crystal	symmetry	system	functional	remark	result
Zr4PtCu	I422	(100) surface, 13.3 Å film	HSE	-	electronic density of states near the Fermi level (within about 0.2 eV) 0.852 states/eV per atom
LaIrSbO(100) surface	P4/nmm	8.4 Å slab	r²SCAN	-	electronic density of states near the Fermi level (within about 0.2 eV) 0.215 states/eV per atom
CrNi$_4$(110) surface	I4/m	11.7 Å slab	HLE17	-	electronic density of states near the Fermi level (within about 0.2 eV) 1.403 states/eV per atom
Mg$_3$ZnAl$_3$Ge$_2$	P-62m	-	r²SCAN+rVV10	-	electronic density of states near the Fermi level (within about 0.2 eV) 0.219 states/eV per atom
YbMn$_2$Ge$_2$(100) surface	I4/mmm	5.8 Å slab	GGA-PBEsol	doubtful	electronic density of states near the Fermi level (within about 0.2 eV) 1.221 states/eV per atom
IrZnIn2	P63/mmc	(0001) surface, 8.6 Å film	HSE	-	electronic density of states near the Fermi level (within about 0.2 eV) 0.384 states/eV per atom
Ti$_2$TaMn(110) surface	P4/mmm	16.8 Å slab	GGA-PBEsol	-	electronic density of states near the Fermi level (within about 0.2 eV) 1.007 states/eV per atom
Ti$_2$Ge	-	film with its surfaces parallel to the (10-10) planes, ca. 12 Å thick, outermost titanium exchanged for zirconium	GGA-PBEsol	-	electronic density of states near the Fermi level (within about 0.2 eV) 0.841 states/eV per atom
Pt3B2	R-3c	(10-10) surface, 5.1 Å film	HSE	doubtful	electronic density of states near the Fermi level (within about 0.2 eV) 0.238 states/eV per atom
Sc$_2$GeN(11-20) surface	P6$_3$/mmc	8.0 Å slab	LDA	-	electronic density of states near the Fermi level (within about 0.2 eV) 0.644 states/eV per atom
CaPdAs$_2$(001) surface	Cmcm	6.9 Å slab	GGA-PBEsol	-	electronic density of states near the Fermi level (within about 0.2 eV) 0.528 states/eV per atom
ZrAlMoN$_3$(110) surface	I4mm	8.6 Å slab	LDA	doubtful	electronic density of states near the Fermi level (within about 0.2 eV) 0.335 states/eV per atom
Ta$_8$Sn	I4/mmm	-	r²SCAN	-	electronic density of states near the Fermi level (within about 0.2 eV) 0.976 states/eV per atom
Pt$_4$AuCu	P4/mmm	-	LDA	-	electronic density of states near the Fermi level (within about 0.2 eV) 1.263 states/eV per atom
Sr$_3$RhIn$_3$Sn$_2$(10-10) surface	P-62m	13.3 Å slab	GGA-PBEsol	-	electronic density of states near the Fermi level (within about 0.2 eV) 0.676 states/eV per atom
Ti3Nb2Ru5	P2/m	(110) surface, 8.4 Å film	r²SCAN	-	electronic density of states near the Fermi level (within about 0.2 eV) 0.635 states/eV per atom
Co$_2$Pt$_2$Ni$_3$(100) surface	C2/m	12.0 Å slab	GGA-PBEsol	-	electronic density of states near the Fermi level (within about 0.2 eV) 1.197 states/eV per atom; near-E$_F$ spin polarization -72.93 %; maximum local spin moment 1.974 μB
Ni$_4$ZnO$_5$	-	film with its surfaces parallel to the (001) planes, ≈7-Å-thick layer, film plane {110} in the underlying cubic frame	GGA-PBEsol	not the ground state	electronic density of states near the Fermi level (within about 0.2 eV) 0.646 states/eV per atom; near-E$_F$ spin polarization -26.76 %; maximum local spin moment 1.278 μB
AuSnBi2	Pmmn	-	mBEEF	-	electronic density of states near the Fermi level (within about 0.2 eV) 0.456 states/eV per atom
Zr$_3$GaO(100) surface	Cmcm	3.5 Å slab	GGA-PBEsol	-	electronic density of states near the Fermi level (within about 0.2 eV) 1.107 states/eV per atom
HfZr4Zn	P4/mmm	(110) surface, 4.4 Å film	r²SCAN+SOC	-	electronic density of states near the Fermi level (within about 0.2 eV) 1.270 states/eV per atom
SrIr$_2$In$_2$(100) surface	I4/mmm	4.5 Å slab	r²SCAN+SOC	doubtful	electronic density of states near the Fermi level (within about 0.2 eV) 0.577 states/eV per atom
CmPd$_3$	-	film with its surfaces parallel to the (111) planes, ~7 Å thick, outermost Cm replaced by Pb	HSE	doubtful	electronic density of states near the Fermi level (within about 0.2 eV) 0.329 states/eV per atom
V2RhPt3	Pmm2	(110) surface, 6.6 Å film	GGA-PBEsol	-	electronic density of states near the Fermi level (within about 0.2 eV) 1.090 states/eV per atom
La$_6$Sn$_3$O$_2$(101) surface	I4/mmm	9.5 Å slab	GGA-PBEsol	-	electronic density of states near the Fermi level (within about 0.2 eV) 0.791 states/eV per atom
Sr$_2$MgAu(110) surface	P4/mmm	10.8 Å slab	r²SCAN	-	electronic density of states near the Fermi level (within about 0.2 eV) 0.781 states/eV per atom
Hf$_2$TaNi(110) surface	P4/mmm	13.2 Å slab	rev-vdW-DF2	-	electronic density of states near the Fermi level (within about 0.2 eV) 0.958 states/eV per atom
Ti$_4$VGa$_5$(101) surface	P4/mmm	8.1 Å slab	r²SCAN	doubtful	electronic density of states near the Fermi level (within about 0.2 eV) 0.497 states/eV per atom; near-E$_F$ spin polarization 36.99 %; maximum local spin moment 1.565 μB
MgSc$_2$Au$_4$In(11-20) surface	R-3m	7.0 Å slab	r²SCAN	-	electronic density of states near the Fermi level (within about 0.2 eV) 0.519 states/eV per atom
Sc$_2$Au$_2$Zn$_3$	-	film with its surfaces parallel to the (100) planes, thickness ≈ 9 Å, indices referred to the ordered cell, Ag substituted for the outermost Au	HISS	-	electronic density of states near the Fermi level (within about 0.2 eV) 0.457 states/eV per atom
HfPt$_2$	-	film with its surfaces parallel to the (101) planes, thickness ≈ 13 Å, indexed as {301} in the underlying tetragonal cell, Ni substituted for the outermost Pt	optB88-vdW	-	electronic density of states near the Fermi level (within about 0.2 eV) 0.505 states/eV per atom
Ta$_5$Mo$_2$	-	film with its surfaces parallel to the (0001) planes, ≈13-Å-thick layer, film plane {111} in the underlying cubic frame	MS0	-	electronic density of states near the Fermi level (within about 0.2 eV) 1.117 states/eV per atom